When the Te_Cd defect in ordered CdTe0.75Se0.25 (space group R3m, No. 160) (Wyckoff position 3a (0, 0, 0.74)) is calculated with r²SCAN+rVV10 with HSE06 band edges, the zero-phonon line for electron capture in charge state +1 is 0.83 eV, the Franck–Condon relaxation energy on electron trapping by the +1 charge state is 0.48 eV, the mean phonon energy ħω for electron capture at q = +1 is 14 meV, the lower bound to the Huang-Rhys S factor for electron capture at a centre in charge state +1 is 35.3 and the classical barrier for nonradiative electron capture in the +1 charge state is 0.06 eV.